Computed values

In3GaSe3S, 2D form; DFT-r2SCAN; electron effective mass m* 0.23 m0
CsLiSnN2 in P-4m2; DFT-PBEsol; electron effective mass m* 0.21 m0
Cs2LiBiBr6 in Fm-3m; DFT-PBEsol; electron effective mass m* 0.48 m0
Cu2CdSnO4 in C2/m, -1% (001) biaxial strain; DFT-PBEsol (remark: doubtful: the gap is so narrow that the bands may be inverted); electron effective mass m* 0.48 m0
SnZnO2 in P4mm; PBE+D3(BJ) (remark: doubtful); electron effective mass m* 0.32 m0
W2TeO9 in Cmmm, -3.6% uniaxial strain parallel to [100]; GLLB-SC (remark: doubtful); electron effective mass m* 0.38 m0
Cs2PtBr3F3 in Fmm2; optB88-vdW; electron effective mass m* 0.60 m0
Cs3Ca2Cl7 in I4/mmm, with the lattice vectors of Rb3Ca2Cl7; DFT (LDA); electron effective mass m* 0.70 m0
chromium dibromide (CrBr2) in P-1, +1% (001) biaxial strain; PBE+D3(BJ) (remark: doubtful); electron effective mass m* 1.14 m0
SnGeSe2 in Pmn21, +1.6% biaxial strain in the (010) plane, other dimensions held; rev-vdW-DF2; electron effective mass m* 0.28 m0
orthorhombic perovskite sodium trifluorozincate, -3% (001) biaxial strain; DFT-PBE; electron effective mass m* 0.50 m0
Li2ZrWO6 in R3, -1% biaxial strain in the (0001) plane; vdW-DF-cx (remark: doubtful: the result may have an error that comes from the set-up or the analysis); electron effective mass m* 1.15 m0